First-principles data

Crystal  Symmetry  Case  Functional  Remark  Surface energy [J/m²]
(0 1 1)-oriented Lu2MnCo2 surface  Immm  -  DFT (r2SCAN)  -  1.64
La2MgAl3  R-3m  (01-12) surface  r2SCAN+rVV10  -  1.25
(0001)-oriented HfTa2C2 surface  R-3m  -  DFT (r2SCAN)  -  3.12
(0001)-oriented Ti2GeC MAX phase surface  -  -  DFT (r2SCAN)  -  2.63
(2 0 1)-oriented Cu3VTe2Se2 surface  Cmm2  -  DFT (r2SCAN)  may be polar  0.54
CuRh2Te4  Fd-3m  (111) surface  DFT (r2SCAN)  -  0.68
Zr2AlGe  Amm2  (100) surface  DFT (r2SCAN)  -  1.87
Fe5Ni3  Cmmm  (001) surface  DFT (r2SCAN)  -  2.38
(1 0 0)-oriented Mn3FeGe2 surface  Amm2  non-spin-polarized  r2SCAN+rVV10  -  1.79
(0 0 1)-oriented Ba3Zn3Ga2 surface  Cmcm  -  DFT (r2SCAN)  -  0.50
(1 1 0)-oriented ErFe5Al7 surface  Imm2  -  DFT (r2SCAN)  -  1.92
ScAsO4 (scandium orthoarsenate)  I41/a  (0 0 1) surface  r2SCAN+rVV10  -  1.00
Y3MoO6  R-3  (11-20) surface  DFT (r2SCAN)  -  1.44
(11-20)-oriented SmBiTe3 surface  R3m  -  r2SCAN+rVV10  -  0.67
Ba2HfTiO6  P4mm  (101) surface  DFT (r2SCAN)  -  1.34
(1 1 1)-oriented Ag4Hg3Sn2Se9 surface  P1  -  r2SCAN+rVV10  -  0.39